When SnW(PO4)2 (C2/m) is calculated with r²SCAN+U, the EFG tensor eigenvalue V_zz for Sn is -8.46 ×10²¹ V/m², the asymmetry parameter of the electric field gradient at Sn is 0.70, the EFG tensor eigenvalue V_zz for W is 32.2 ×10²¹ V/m², the asymmetry parameter of the electric field gradient at W is 0.55, the EFG tensor eigenvalue V_zz for P is -3.07 ×10²¹ V/m² and the asymmetry parameter of the electric field gradient at P is 0.24. When Tl2InUI6 (R3, no. 146) is calculated with r²SCAN+U, the EFG tensor eigenvalue V_zz for In is 0.81 ×10²¹ V/m², the asymmetry parameter of the electric field gradient at In is 0.00, the magnitude of e²qQ/h at the In site is 15.1 MHz and the highest In NQR frequency is 2.52 MHz. When calcium metatantalate (P42/mnm, no. 136) is calculated with DFT-r2SCAN, the EFG tensor eigenvalue V_zz for Ca is -3.18 ×10²¹ V/m², the asymmetry parameter of the electric field gradient at Ca is 0.82, the magnitude of e²qQ/h at the Ca site is 3.14 MHz, the highest Ca NQR frequency is 0.624 MHz, the EFG tensor eigenvalue V_zz for Ta is 5.31 ×10²¹ V/m² and the asymmetry parameter of the electric field gradient at Ta is 0.94. When Ba2Ni5Zn12 (R-3m) is calculated with DFT-r2SCAN, the EFG tensor eigenvalue V_zz for Ba is 13.5 ×10²¹ V/m², the asymmetry parameter of the electric field gradient at Ba is 0.00, the magnitude of e²qQ/h at the Ba site is 77.2 MHz and the highest Ba NQR frequency is 38.6 MHz. We ran DFT-r2SCAN on K2SeF6 (P-3m1, no. 164) and found that its EFG tensor eigenvalue V_zz for F is 12.9 ×10²¹ V/m² and its asymmetry parameter of the electric field gradient at F is 0.08. When Eu2Os3B5 (C2, no. 5) is calculated with DFT-r2SCAN, the EFG tensor eigenvalue V_zz for Eu is -14.4 ×10²¹ V/m², the asymmetry parameter of the electric field gradient at Eu is 0.33, the magnitude of e²qQ/h at the Eu site is 313 MHz and the highest Eu NQR frequency is 92.1 MHz. When Sm3WO6(BO3) (P63) is calculated with DFT-r2SCAN, the EFG tensor eigenvalue V_zz for W is -26.8 ×10²¹ V/m², the asymmetry parameter of the electric field gradient at W is 0.00, the EFG tensor eigenvalue V_zz for B is 2.73 ×10²¹ V/m², the asymmetry parameter of the electric field gradient at B is 0.00, the magnitude of e²qQ/h at the B site is 2.68 MHz and the highest B NQR frequency is 1.34 MHz. When Mg14ZnBi (Amm2, no. 38) is calculated with DFT-r2SCAN, the EFG tensor eigenvalue V_zz for Zn is 3.00 ×10²¹ V/m², the asymmetry parameter of the electric field gradient at Zn is 0.18, the magnitude of e²qQ/h at the Zn site is 8.86 MHz, the highest Zn NQR frequency is 2.64 MHz, the EFG tensor eigenvalue V_zz for Bi is 6.16 ×10²¹ V/m² and the asymmetry parameter of the electric field gradient at Bi is 0.78. When C14H20BClFeOSn (P-1, no. 2) is calculated with r²SCAN+rVV10, the EFG tensor eigenvalue V_zz for Cl is 12.9 ×10²¹ V/m², the asymmetry parameter of the electric field gradient at Cl is 0.04, the magnitude of e²qQ/h at the Cl site is 25.6 MHz and the highest Cl NQR frequency is 12.8 MHz. We ran DFT-r2SCAN on tetragonal YOCl (P4/nmm) and found that its EFG tensor eigenvalue V_zz for Cl is -0.80 ×10²¹ V/m², its asymmetry parameter of the electric field gradient at Cl is 0.00, its magnitude of e²qQ/h at the Cl site is 1.57 MHz and its highest Cl NQR frequency is 0.786 MHz. When PdPtZn (Cmmm, no. 65) is calculated with DFT-r2SCAN, the EFG tensor eigenvalue V_zz for Pd is 2.45 ×10²¹ V/m², the asymmetry parameter of the electric field gradient at Pd is 0.24, the magnitude of e²qQ/h at the Pd site is 39.1 MHz and the highest Pd NQR frequency is 11.6 MHz. When Hf2ZnAl5 (Pbam) is calculated with DFT-r2SCAN, the EFG tensor eigenvalue V_zz for Zn is 3.71 ×10²¹ V/m², the asymmetry parameter of the electric field gradient at Zn is 0.03, the magnitude of e²qQ/h at the Zn site is 10.9 MHz and the highest Zn NQR frequency is 3.28 MHz. We ran DFT-r2SCAN on Hf4Al11Si (Pmmm, no. 47) and found that its EFG tensor eigenvalue V_zz for Si is 3.80 ×10²¹ V/m² and its asymmetry parameter of the electric field gradient at Si is 0.01. When K5H3F2 (C2/m, no. 12) is calculated with DFT-r2SCAN, the EFG tensor eigenvalue V_zz for F is -0.168 ×10²¹ V/m² and the asymmetry parameter of the electric field gradient at F is 0.78. We ran DFT-r2SCAN on LaPd2Sn2 (I4/mmm, no. 139) and found that its EFG tensor eigenvalue V_zz for La is -1.80 ×10²¹ V/m², its asymmetry parameter of the electric field gradient at La is 0.00, its magnitude of e²qQ/h at the La site is 8.95 MHz, its highest La NQR frequency is 1.92 MHz, its EFG tensor eigenvalue V_zz for Pd is 0.95 ×10²¹ V/m² and its asymmetry parameter of the electric field gradient at Pd is 0.00. We ran DFT-r2SCAN on Ba3GaO5 (I4/mcm, no. 140) and found that its EFG tensor eigenvalue V_zz for Ga is -3.44 ×10²¹ V/m², its asymmetry parameter of the electric field gradient at Ga is 0.00, its magnitude of e²qQ/h at the Ga site is 14.2 MHz and its highest Ga NQR frequency is 7.11 MHz. We ran DFT-r2SCAN on Sc4NiRh2Pd (R-3m, no. 166) and found that its EFG tensor eigenvalue V_zz for Pd is -0.91 ×10²¹ V/m², its asymmetry parameter of the electric field gradient at Pd is 0.00, its magnitude of e²qQ/h at the Pd site is 14.5 MHz and its highest Pd NQR frequency is 4.35 MHz. When Ra3CoN3 (P63/m) is calculated with DFT-r2SCAN, the EFG tensor eigenvalue V_zz for N is -0.87 ×10²¹ V/m², the asymmetry parameter of the electric field gradient at N is 0.75, the magnitude of e²qQ/h at the N site is 0.430 MHz and the highest N NQR frequency is 0.403 MHz. We ran DFT-r2SCAN on Zr2TiNbN (P4/mmm, no. 123) and found that its EFG tensor eigenvalue V_zz for N is -2.01 ×10²¹ V/m², its asymmetry parameter of the electric field gradient at N is 0.00, its magnitude of e²qQ/h at the N site is 0.993 MHz and its highest N NQR frequency is 0.744 MHz. We ran DFT-r2SCAN on Pt3CuZn4 (I4/mmm) and found that its EFG tensor eigenvalue V_zz for Cu is 3.61 ×10²¹ V/m², its asymmetry parameter of the electric field gradient at Cu is 0.00, its magnitude of e²qQ/h at the Cu site is 19.2 MHz, its highest Cu NQR frequency is 9.61 MHz, its EFG tensor eigenvalue V_zz for Zn is 2.64 ×10²¹ V/m² and its asymmetry parameter of the electric field gradient at Zn is 0.69. We ran DFT-r2SCAN on Ti5CrRu4 (P4/mmm) and found that its EFG tensor eigenvalue V_zz for Cr is 1.90 ×10²¹ V/m², its asymmetry parameter of the electric field gradient at Cr is 0.00, its magnitude of e²qQ/h at the Cr site is 6.91 MHz and its highest Cr NQR frequency is 3.45 MHz. We ran DFT-r2SCAN on WFeCo (Imma, no. 74) and found that its EFG tensor eigenvalue V_zz for W is 1.72 ×10²¹ V/m², its asymmetry parameter of the electric field gradient at W is 0.13, its EFG tensor eigenvalue V_zz for Fe is -3.09 ×10²¹ V/m², its asymmetry parameter of the electric field gradient at Fe is 0.10, its EFG tensor eigenvalue V_zz for Co is -4.72 ×10²¹ V/m² and its asymmetry parameter of the electric field gradient at Co is 0.32. When BaNi2SnSb (P4/nmm, no. 129) is calculated with DFT-r2SCAN, the EFG tensor eigenvalue V_zz for Ba is 2.79 ×10²¹ V/m², the asymmetry parameter of the electric field gradient at Ba is 0.00, the magnitude of e²qQ/h at the Ba site is 15.9 MHz, the highest Ba NQR frequency is 7.96 MHz, the EFG tensor eigenvalue V_zz for Sn is -14.4 ×10²¹ V/m² and the asymmetry parameter of the electric field gradient at Sn is 0.00. When Ga2SiSe (I-42d, no. 122) is calculated with DFT-r2SCAN, the EFG tensor eigenvalue V_zz for Ga is -16.2 ×10²¹ V/m², the asymmetry parameter of the electric field gradient at Ga is 0.45, the magnitude of e²qQ/h at the Ga site is 66.8 MHz, the highest Ga NQR frequency is 34.5 MHz, the EFG tensor eigenvalue V_zz for Si is -0.24 ×10²¹ V/m² and the asymmetry parameter of the electric field gradient at Si is 0.00. We ran DFT-r2SCAN on Ni3Zn2Sb (P-3m1, no. 164) and found that its EFG tensor eigenvalue V_zz for Zn is 0.80 ×10²¹ V/m², its asymmetry parameter of the electric field gradient at Zn is 0.00, its magnitude of e²qQ/h at the Zn site is 2.37 MHz, its highest Zn NQR frequency is 0.712 MHz, its EFG tensor eigenvalue V_zz for Sb is 2.93 ×10²¹ V/m² and its asymmetry parameter of the electric field gradient at Sb is 0.00. When Ta2RhAu (P4mm) is calculated with DFT-r2SCAN, the EFG tensor eigenvalue V_zz for Rh is -11.0 ×10²¹ V/m² and the asymmetry parameter of the electric field gradient at Rh is 0.00. We ran r²SCAN+rVV10 on RbBiBeS3 (P21/m, no. 11) and found that its EFG tensor eigenvalue V_zz for Rb is -3.60 ×10²¹ V/m², its asymmetry parameter of the electric field gradient at Rb is 0.56, its magnitude of e²qQ/h at the Rb site is 11.6 MHz, its highest Rb NQR frequency is 6.10 MHz, its EFG tensor eigenvalue V_zz for Bi is -12.1 ×10²¹ V/m² and its asymmetry parameter of the electric field gradient at Bi is 0.47. When yttrium oxyfluoride (P21/c, no. 14) is calculated with DFT-r2SCAN, the EFG tensor eigenvalue V_zz for F is -2.17 ×10²¹ V/m² and the asymmetry parameter of the electric field gradient at F is 0.93. When Ca2Mg5Zn4 (Immm, no. 71) is calculated with DFT-r2SCAN, the EFG tensor eigenvalue V_zz for Ca is 0.97 ×10²¹ V/m², the asymmetry parameter of the electric field gradient at Ca is 0.94, the magnitude of e²qQ/h at the Ca site is 0.952 MHz, the highest Ca NQR frequency is 0.184 MHz, the EFG tensor eigenvalue V_zz for Zn is -2.59 ×10²¹ V/m² and the asymmetry parameter of the electric field gradient at Zn is 0.82. We ran r²SCAN+rVV10 on Cs2PaSI5 (I4mm) and found that its EFG tensor eigenvalue V_zz for Cs is -0.36 ×10²¹ V/m², its asymmetry parameter of the electric field gradient at Cs is 0.52, its magnitude of e²qQ/h at the Cs site is 0.030 MHz, its highest Cs NQR frequency is 0.006 MHz, its EFG tensor eigenvalue V_zz for Pa is -15.0 ×10²¹ V/m² and its asymmetry parameter of the electric field gradient at Pa is 0.00. We ran DFT-r2SCAN on Y2TiGaN (P4/mmm, no. 123) and found that its EFG tensor eigenvalue V_zz for Y is -10.7 ×10²¹ V/m², its asymmetry parameter of the electric field gradient at Y is 0.32, its EFG tensor eigenvalue V_zz for Ti is -12.4 ×10²¹ V/m², its asymmetry parameter of the electric field gradient at Ti is 0.00, its magnitude of e²qQ/h at the Ti site is 74.2 MHz and its highest Ti NQR frequency is 15.9 MHz. We ran DFT-r2SCAN on Cu3GaSe4 (I-42m, no. 121) and found that its EFG tensor eigenvalue V_zz for Ga is -0.24 ×10²¹ V/m², its asymmetry parameter of the electric field gradient at Ga is 0.00, its magnitude of e²qQ/h at the Ga site is 0.984 MHz, its highest Ga NQR frequency is 0.492 MHz, its EFG tensor eigenvalue V_zz for Se is 11.1 ×10²¹ V/m² and its asymmetry parameter of the electric field gradient at Se is 0.14.